First-principles data

1. OsAs2Se (P21/c), temperature: 300: a constant relaxation time in r2SCAN with spin-orbit coupling undoped Seebeck coefficient at 300 K 77 μV K⁻¹
2. HfAl4C4 (P63mc), temperature: 300: a constant relaxation time in r2SCAN with spin-orbit coupling undoped Seebeck coefficient at 300 K -314 μV K⁻¹
3. NbPtAl (F-43m), temperature: 300: a constant relaxation time in r2SCAN with spin-orbit coupling undoped Seebeck coefficient at 300 K -64 μV K⁻¹
4. Nb2TaN3 (P-6m2), temperature: 300: a constant relaxation time in r2SCAN with spin-orbit coupling undoped Seebeck coefficient at 300 K 13 μV K⁻¹